Calculated properties

AlCuPt2 (space group Pmmm, #47), lithium on the copper site (Li_Cu), 1-in-8 replacement / HSE06 hybrid DFT / substitution energy -0.84 eV
Al3CuNi2Y3, (10-10) surface slab, approximately 12 Å thick, indexed in the ordered unit cell, with La on the outermost Y sites / DFT (PBEsol) / mean distance to the nearest neighbour 2.636 Å / height between the outermost atoms 11.11 Å / distance from a replaced site to the nearest atom of the rest of the film 2.801 Å
Cu2FeMnTe4 (space group P-42m, #111) / MACE-MPA-0 (machine-learned potential) (remark: not the ground state) / shear modulus (Hill average) 15.10 GPa / Young's modulus (Hill average) 36.49 GPa / highest zone-centre vibration of the computed cell 218.9 cm⁻¹ / Poisson's ratio (Hill average) 0.209 / longitudinal speed of sound in a polycrystal 2.638 km/s / transverse speed of sound in a polycrystal 1.601 km/s
(100)-oriented H4K2Mg surface (space group I4/mmm, #139), d_slab = 10.0 Å / optB88-vdW / surface energy 0.50 J/m²